[r2SCAN+rVV10] SnSeTe (space group P2_1/m): lattice constant a = 6.225 Å, lattice constant b = 4.104 Å, lattice constant c = 7.085 Å, density = 6.111 g/cm³, mean distance to the nearest neighbour = 2.802 Å, mean distance from Se to its 3 nearest neighbours = 2.732 Å